Calculated properties

clean (110) surface of copper, Co atom (in C6H5CoO; bonded to 6 C, and to 4 Cu of the surface) of the adsorbed product of the step CoCp(CO)2 → Co(C5H5)(CO)* + CO*, adsorption density 0.93 nm⁻² by r2SCAN+rVV10 (remark: the product may have lower forms) => length of the shortest cobalt–carbon bond 1.76 Å, d_max(Co–C) 2.18 Å, smallest r(Co–Cu) to a substrate atom 2.54 Å, distance from Co to the farthest surface Cu atom bonded to it 2.70 Å, height h above the top non-H atom of the adsorbate-free slab 1.5 Å